DFT results

[r2SCAN+rVV10] tetragonal HfO₂(001)/hexagonal MoTe₂(0001), lattice match 2: work of separation = 0.309 J m⁻², shortest interfacial contact distance = 3.28 angstrom, interface dipole barrier = 0.151 eV
[r2SCAN+rVV10] NaCl-type ErAs(100)/tetragonal SnO₂(110) (remark: this method failed a lab check: work of separation): work of separation = 1.27 J m⁻²
[r2SCAN+rVV10] SnSe₂/Cu₂WS₄ van der Waals heterostructure: E_bind = 12.0 meV/Å^2, d_interlayer = 3.35 angstrom, interfacial dipole step ΔV = 0.0191 eV
[DFT-r2SCAN] InGaN₂ (I4̄2d, no. 122): shear modulus = 79 GPa, Young's modulus = 204 GPa
[r2SCAN+rVV10] fcc Pt(100)/orthorhombic GeSe(100): shortest interfacial contact distance = 2.35 angstrom, interface dipole barrier = 1.56 eV
[r2SCAN+rVV10 with HSE06 band edges] rhombohedral Ni₃S₂(101̄1) contact on tetragonal SrTiN₂(001) (remark: this method failed a lab check: a barrier's change between two metals on one substrate): electron injection barrier = 0.807 eV, hole injection barrier = 1.11 eV
[r2SCAN+rVV10 with HSE06 band edges] B2 HoMg(110) contact on orthorhombic AlGaN₂(100) [wurtzite (11-20)], lattice match 2 (remark: this method failed a lab check: a barrier's change between two metals on one substrate; 4f levels left out): electron injection barrier = 1.83 eV, hole injection barrier = 2.56 eV
[r2SCAN+rVV10] orthorhombic ScAlN₂(010) [wurtzite (10-10)]/orthorhombic ZnSiN₂(010), lattice match 2: work of separation = 2.35 J m⁻², shortest interfacial contact distance = 1.80 angstrom, interface dipole barrier = -2.24 eV